DFT results

Y4Sb2PBi in P4/mmm | PET-OMat-S (machine-learned potential) | ΔE_f -1.13 eV/atom
NbRuGe in P-6m2 | PET-MAD-S 1.6 (machine-learned potential) | ΔE_f -0.40 eV/atom
Zr2Pd3NiAl2 in P3m1 | r2SCAN+rVV10 | ΔE_f -0.78 eV/atom
Co3Ni2Ag in P-6m2 | PET-OMat-S (machine-learned potential) | ΔE_f 0.14 eV/atom
NbGa in I41/amd | r2SCAN+SOC (remark: doubtful: it includes the strain energy of another functional's geometry) | ΔE_f -0.40 eV/atom
Mg2MoWN4 in C2/m | SevenNet-0 (machine-learned potential) | ΔE_f -0.80 eV/atom
MgSc4Zr in P4/mmm | r²SCAN | ΔE_f 0.01 eV/atom
SrPd2AsP3 in Imm2 | r²SCAN | ΔE_f -0.64 eV/atom